Simulation summary

removal of one chlorine atom from an isolated PCl<sub>3</sub> molecule to leave PCl<sub>2</sub> | r2SCAN-D4//ωB97X-D3(BJ) (remark: not checked against measurements) | bond dissociation energy (BDE) at 0 K: 3.23 eV
an isolated pair of neutral N atoms, lowest electronic state found, spin-unrestricted | scalar-relativistic CCSD(T) (remark: less sure, as one determinant describes the pair poorly; unlike r2SCAN's) | net unpaired electron count at an internuclear distance of 0.3 Å: 0.00
bare Si(001)-2×1 surface, reaction AsH2C(CH3)3(g) → AsHC(CH3)3* + H* (dissociative adsorption) at neighbouring atoms of two dimers in one row (bare Si and bare Si), 2.36 nm² slab cell | r2SCAN+rVV10 | d(As–Si) at the TS (bond formed): 2.37 Å | d(H–Si) at the TS (bond formed): 1.94 Å | TS bond length of the As–H bond that is cleaved: 1.74 Å | lower limit of the transition-state imaginary frequency: 708 cm⁻¹
TiN (100), bare, WCl5 adsorbed on a full inhibitor layer of butanethiol (bound by BuSH → C4H9S* + ½ H2; 5.6 per nm²), less one molecule per cell,, lateral cell area: 1.78 nm² | r2SCAN+rVV10 (remark: not checked against measurements; its electronic state is in doubt; the reference layer relaxed to a lower form) | molecular adsorption energy (negative if bound): -0.77 eV
amorphous In-Ga oxide (In:Ga = 1:1), In atom (bonded to 6 O; 3.23 Å from the defect) at interstitial H (charge -1; as a hydroxyl; nearest metals Ga at 2.4 Å, Ga at 2.5 Å, Ga at 2.5 Å, Ga at 2.8 Å and In at 2.9 Å) | LAK on r2SCAN geometries (remark: such values missed their lab check, which had only other elements; a learned potential made the glass; it may ionize in a larger cell; metals trap two of the electrons, and in HSE06 such forms are almost never as stable as charge +1; includes a lasting rearrangement of the glass) | quadrupole coupling constant C_Q of ¹¹⁵In: 260 MHz
A15 Mo<sub>3</sub>Ir, cell and coordinates from the r²SCAN meta-GGA | r2SCAN + Boltzmann transport with a constant mean free path (remark: this method missed its lab check; the lattice has imaginary phonons at 295 K in one or more functionals; the mean Hall coefficient's sign depends on the scattering that is assumed; the bands' parts of the mean Hall coefficient nearly cancel, so unequal scattering could change even its sign) | ordinary Hall coefficient R<sub>0</sub> in the weak-field limit at 295 K (negative for electron-like carriers): 0.470 ×10⁻¹⁰ m³/C
NH<sub>3</sub> adsorbed on Al-terminated γ-TiAl(110) | RPBE//rev-vdW-DF2 (remark: the same calculation in rev-vdW-DF2 missed its lab check) | adsorption energy E<sub>ads</sub> (negative = bound): -0.58 eV
aqueous complex formation ([Ni(H<sub>2</sub>O)<sub>6</sub>]^2+ + S<sub>2</sub>O<sub>3</sub>^2- = [Ni(S<sub>2</sub>O<sub>3</sub>)(H<sub>2</sub>O)<sub>5</sub>] + H<sub>2</sub>O), ligand, in any protonation state: thiosulfate | LC-ωPBE-D3(BJ)/SMD//B3LYP-D4 with no outer waters (remark: the same calculation in ωB97M-V/SMD missed its lab check; the method's mean absolute error on like measurements is 8.8 log units) | log K for binding at 25 °C: 13.4